{"compound": "cubic SnAlNb6C2", "space_group": "Fm-3m, cubic", "method": "MACE-MPA-0 (machine-learned potential)", "volume [Å³ per atom]": 15.6}
{"compound": "orthorhombic PdCo2SiO4", "space_group": "Fmm2, orthorhombic", "system": "-1.5% (001) biaxial strain", "method": "MACE-MPA-0 (machine-learned potential)", "volume [Å³ per atom]": 12.1}
{"compound": "monoclinic HgBr3", "space_group": "C2, monoclinic", "method": "r²SCAN", "remark": "doubtful: it relaxed to a cell whose proportions differ from the given one's by over 8%", "volume [Å³ per atom]": 35.0}
{"compound": "tetragonal ZnNi8", "space_group": "I4/mmm, tetragonal", "system": "uniaxial [110] strain of +2%", "method": "GGA-PBEsol", "volume [Å³ per atom]": 10.7}
{"compound": "monoclinic Fe2La2CSi2", "space_group": "C2/m, monoclinic", "method": "GGA-PBEsol", "volume [Å³ per atom]": 17.1}
{"compound": "Ti2Ru7", "space_group": "Fmmm", "system": "+1.5% uniaxial strain along [001]", "method": "HSE12s", "volume [Å³ per atom]": 14.3}
{"compound": "tetragonal Ag3AuBa2Ge4", "space_group": "P-4m2, tetragonal", "system": "pressurized to 1.5 GPa", "method": "PET-OMat-S (machine-learned potential)", "volume [Å³ per atom]": 23.2}
{"compound": "tetragonal AlNi6Te2", "space_group": "I4mm, tetragonal", "system": "uniaxial [001] strain of +3%", "method": "PET-OMat-S (machine-learned potential)", "volume [Å³ per atom]": 14.7}
{"compound": "monoclinic In3NAsSb", "space_group": "Cm, monoclinic", "system": "Cm ordering, 56% unlike pairs", "method": "GGA-PBEsol", "volume [Å³ per atom]": 25.0}
{"compound": "monoclinic GaAl2Te3", "space_group": "C2/m, monoclinic", "method": "PET-OMAD-S+D3(BJ) (machine-learned potential)", "volume [Å³ per atom]": 28.1}
{"compound": "orthorhombic ZrMn2CSi", "space_group": "Cmcm, orthorhombic", "system": "spin-unpolarized", "method": "r²SCAN", "volume [Å³ per atom]": 12.3}
{"compound": "tetragonal LuSbO4", "space_group": "I41/amd, tetragonal", "method": "PBEsol+U", "volume [Å³ per atom]": 14.2}